Calculated properties

derived from AMSET without the carriers' screening of phonons (r2SCAN's bands fitted to HSE06's, with spin-orbit coupling), and from the phonons' Boltzmann equation (r2SCAN+rVV10) predicts that Sr5Bi2O2 (P4/mmm) has a figure of merit zT at 600 K and optimal hole doping, with κ_l scaled from its 300 K value of 0.17.
optB86b-vdW predicts that BaGa (R-3m) has a volume per atom of 37.9 Å^3/atom.
r2SCAN+rVV10 predicts that Nb2Te9 (P-1) has a shear modulus of 10 GPa and a modulus of elasticity in tension of 25 GPa.
strained cells' levels (r2SCAN, without spin-orbit coupling) predicts that InSiSe3 (P-31m) has an electron DP constant of 3.9 eV.
Boltzmann equation in r2SCAN predicts that Cu2InAlS4 (I-4) has a coherence fraction κ_C/(κ_P + κ_C) at 300 K from r2SCAN BTE calculations of 2.05 %, a ratio of largest to smallest principal lattice thermal conductivity at 300 K from the phonon Boltzmann equation at the r²SCAN level of 1.09, a lowest directional κ_L at 300 K (r2SCAN, phonon BTE) of 5.92 W/m·K, an average phonon linewidth-to-frequency ratio at 300 K from the Boltzmann transport equation with r2SCAN of 3.57 % and an orientationally averaged κ_lat at 300 K from r2SCAN of 6.29 W/m·K.
r2SCAN gives a Sr3TiTa4O15(011) slab (Pc) (remark: may be polar) a γ_surf of 1.24 J/m2.
r2SCAN gives CaTaB4 (Pbam) a formation energy of -0.42 eV per atom.
r2SCAN gives a Tl2Te3O7(01-1) slab (P-1) a γ_surf of 0.17 J/m2.
r2SCAN gives a ScTiGe4(111) slab (Amm2) a γ_surf of 1.19 J/m2.
r2SCAN predicts that Cu3Nb2O8 (P-1) has a shear modulus of 54 GPa and a modulus of elasticity in tension of 140 GPa.
r2SCAN gives Y2AuSe (Cmcm) (remark: without scattering by electrons; metallic, and in good metals electrons carry most of the heat; the lattice part leaves out scattering by electrons, so may be too high) a r2SCAN phonon thermal conductivity in the a direction at 300 K from Boltzmann transport theory of 5.59 W/m·K, a κ_ph(300 K) parallel to b from the Peierls–Boltzmann equation at the r²SCAN level of 2.48 W/m·K, a κ_L along c at 300 K (r2SCAN-BTE) of 6.64 W/m·K, a κ_L (avg., isotopically pure, 300 K, r2SCAN-BTE) of 4.98 W/m·K and a largest principal value of the r2SCAN BTE lattice thermal conductivity tensor at 300 K of 6.64 W/m·K.
Boltzmann equation in r2SCAN+U predicts that calcite-type vanadium(III) borate has a proportion of κ_lat due to intermode phonon tunnelling at 300 K (Boltzmann transport, r²SCAN+U) of 1.00 % and a r2SCAN+U BTE mode-averaged phonon linewidth normalized by frequency at 300 K of 0.60 %.
r2SCAN predicts that scheelite-type CaZnF4 has an electronic part of the relative permittivity (ε_el) of 2.28.
phonons alone in PBEsol, at 300 K predicts that Sm2Cu2Cd (P4/mbm) has an electron mean free path λ (300 K) of 2.9 nm.
r2SCAN predicts that Ca2RuIrO6 (P21/c) has a calculated band gap E_g of 0.00 eV.
r2SCAN+rVV10 gives ScInTe3 (Pnma) an orientation-averaged dn/dp of 118.45 10⁻³ per GPa, a maximum stress-optic coefficient of 76.65 per TPa, a max. AOFM for longitudinal acoustic waves of 1011.7 10⁻¹⁵ s³/kg and a Brillouin figure (n⁷p²/ρv)_max of 15670.4 10⁻⁹ m² s/kg.
r2SCAN+rVV10 gives melilite-type Na2ZnV2O7 a volume per atom of 14.1 Å^3/atom.
r2SCAN predicts that Ba2YBiO6 (R-3) has a static k value of 23.6.
r2SCAN+rVV10, for the best-conducting or the mean polarisation gives CaSb3O6 (R-3) (remark: only of the mean ε) an energy of the lowest-lying plasmon mode for the most conducting or the mean polarization of 0.83 eV.
r2SCAN+rVV10 gives SrGa4Se7 (Pmn21) a net magnetic moment μ of 0.00 μ_B/atom.
r2SCAN+rVV10 gives a MgNiIn4(130) slab (Cmcm) (spin-restricted) a work function Φ of 4.04 eV.
r2SCAN+rVV10 gives a W2Si(211) slab (I4/mcm) a γ_surf of 2.91 J/m2.
PBEsol, with the gap widened to HSE06's gives zincblende zinc monosulfide (F-43m) an optical dielectric constant ε_∞ with the gap opened to match HSE06 of 5.2 and a total (electronic + ionic) dielectric constant with the gap shifted to that of HSE06 of 8.4.
linear response in PBEsol gives TaGe (Pnma) an electron-phonon mass enhancement parameter λ of 1.23.
r2SCAN predicts that SmCoIn5 (P4/mmm) has a theoretical density of 8.30 g/cm3, a ΔE vs. competing phases of 1 meV per atom and a D(E_F) of 0.31 per eV per atom.
HSE06 predicts that Hf3ZrO8 (P2) has a calculated band gap E_g of 6.24 eV.
r2SCAN gives Ca3Ga2Ge4O14 (C2) a largest principal value of the r2SCAN BTE lattice thermal conductivity tensor at 300 K of 1.62 W/m·K.
r2SCAN+U predicts that juangodoyite Na2Cu(CO3)2 (P21/c) has a formation energy of -1.67 eV per atom.
r2SCAN gives a Ta4GaSi(111) slab (I422) a γ_surf of 2.64 J/m2.
Boltzmann equation in the hybrid HSE06 gives ordered Ga0.75Al0.25P (I-42m) a κ_C/(κ_P + κ_C) at 300 K (phonon BTE, HSE06) of 0.00 %, an anisotropy factor κ_lat(max)/κ_lat(min) at T = 300 K from the BTE with the HSE06 hybrid functional of 1.01, a smallest eigenvalue of κ_lat (HSE06, phonon BTE, T = 300 K) of 57.99 W/m·K, a mode-averaged phonon linewidth normalized by frequency at 300 K with the HSE06 hybrid functional of 0.6 % and a mean phonon thermal conductivity at 300 K from Boltzmann transport with the HSE06 hybrid functional of 58.25 W/m·K.
r2SCAN predicts that a Sc2Hf3Ge4(011) slab (Pnma) has a work function Φ of 4.07 eV.
r2SCAN predicts that Sc5AsSe4 (Immm) has a ρ_ph(300 K) along the best-conducting direction (r2SCAN, SOC-corrected where applicable) of 35.56 uOhm cm.